Calculated properties

BeSb$_{2}$F$_{12}$ (#1), 121Sb Mössbauer effect by r²SCAN+rVV10 → mean isomer shift against InSb 9.54 mm/s
Sb4(P2Se6)3 (P21/c), 121Sb Mössbauer spectrum by r²SCAN+rVV10 → mean isomer shift against InSb -6.53 mm/s
Ba$_{7}$Sb$_{3}$O$_{2}$ (#139), 121Sb Mössbauer effect by r²SCAN+rVV10 → mean isomer shift against InSb 1.27 mm/s
Sr3Ga2Sb4 (C2/c), 121Sb Mössbauer spectrum by r²SCAN+rVV10 → mean isomer shift against InSb 0.84 mm/s
Ag$_{2}$BaSb$_{2}$ (#129), 121Sb Mössbauer effect by r²SCAN+rVV10 → mean isomer shift against InSb -0.31 mm/s
MnCa$_{2}$SbO$_{6}$ (#2), 121Sb Mössbauer effect by DFT-r2SCAN → mean isomer shift against InSb 7.96 mm/s
Rh$_{5}$BaSb$_{3}$ (#63), 121Sb Mössbauer effect by DFT-r2SCAN → mean isomer shift against InSb 2.04 mm/s
Au4InSb2 (P-1), 121Sb Mössbauer spectrum by DFT-r2SCAN → mean isomer shift against InSb -2.19 mm/s
Ca2Pd4GaSb3 (P-4m2), 121Sb Mössbauer spectrum by DFT-r2SCAN → mean isomer shift against InSb 1.39 mm/s
CdCaLi$_{2}$Sb$_{2}$ (#26), 121Sb Mössbauer effect by DFT-r2SCAN → mean isomer shift against InSb 1.09 mm/s
GaBa$_{3}$Sb$_{3}$ (#62), 121Sb Mössbauer effect by r²SCAN+rVV10 → mean isomer shift against InSb 0.62 mm/s
ZnPd$_{4}$Sr$_{2}$Sb$_{3}$ (#115), 121Sb Mössbauer effect by DFT-r2SCAN → mean isomer shift against InSb 1.39 mm/s